DFT results

Calculations on NbRhCoNi3 [R3m] with PBEsol (remark: not the ground state) yield an E_mix (ref. NbRhNi4 and NbRhCo4, both F-43m) of 23.06 meV/atom, a νH of 0.284, a longitudinal wave velocity of the polycrystalline aggregate of 6.330 km s⁻¹, a polycrystalline transverse sound velocity of 3.478 km s⁻¹ and an elastic Debye temperature θD of 506.3 K.